Q: What does DFT (r2SCAN) give for a defect pair of O-site C and interstitial H in HfZrO₄ in Pc (O site, 2 Hf + 2 Zr neighbours at a mean 2.19 Å, net moment 1 μB at charge 0 and 0 μB at charge -1, metastable form at charge 0) (remark: one charge is never the lowest (negative U); such barriers missed their lab check, and real ones can be far lower)?
A: The classical capture barrier from the configuration-coordinate curves (electron capture at charge 0) is 0.70 eV and the Marcus capture barrier (electron capture at charge 0) is 0.73 eV.

Task: estimate the DD-r2SCAN result for Co on Ti's site in anatase TiO2 in I41/amd (net spin 4 μB at charge -1 and 3 μB at charge -2) (remark: the host also self-traps holes; from an extrapolated curve; such barriers missed their lab check, and real ones can be far lower).
Answer: classical capture barrier from the configuration-coordinate curves (hole capture at charge -2) 0.77 eV